r²SCAN predicts that Sc6P3As2Sb [#2] has an a of 3.849 Å, a lattice constant b of 7.760 Å and a lattice constant c of 8.648 Å. r²SCAN gives Ga4NP2As [#8] an a of 12.30 Å, a lattice constant b of 3.734 Å, a lattice constant c of 6.463 Å, a volumetric mass density of 4.888 g/cm³, a mean nearest-neighbour (NN) spacing of 2.174 Å and a β (conventional cell) of 100.5 deg. r²SCAN predicts that Al(Fe) in FeF2 [#205] (site fraction 1/16) has an a of 5.095 Å, an average bond length at the dopant site (6 nearest neighbors) of 1.831 Å and a ΔV_atom/V_atom of 0.171 %. r²SCAN predicts that Sc(Sr) (site 2 of 3) in Sr3Mn2FeO9 [#156] (site fraction 1/9) has an a of 5.378 Å, a lattice constant c of 6.623 Å, an average bond length at the dopant site (12 nearest neighbors) of 2.610 Å and a ΔV_atom/V_atom of 0.132 %. r²SCAN predicts that Lu(Ca) in scheelite-type CaMoO4 [#88] (12.5% Lu doping) has an a of 5.204 Å, a lattice constant c of 11.32 Å, an average bond length at the dopant site (8 nearest neighbors) of 2.335 Å and a ΔV_atom/V_atom of -1.436 %. r²SCAN gives Ge substituting for P (site 4 of 4) in Ga6P4AsSb [P3m1] (1 in 16) an a of 3.955 Å, a lattice constant c of 19.56 Å, an average bond length at the dopant site (4 nearest neighbors) of 2.406 Å and a ΔV_atom/V_atom of 0.409 %. r²SCAN gives Ca2Pt3PdSi4 [#21] an a of 5.938 Å, a lattice constant b of 5.941 Å and a lattice constant c of 9.851 Å. r²SCAN gives Ag [#229] an a of 3.270 Å, a volumetric mass density of 10.24 g/cm³, a mean nearest-neighbour (NN) spacing of 2.832 Å and an average nearest-neighbor distance around Ag (CN = 8) of 2.832 Å. Measurements on Ag (phase not stated) find a density of 10.5 g/cm³ (293 K, cubic).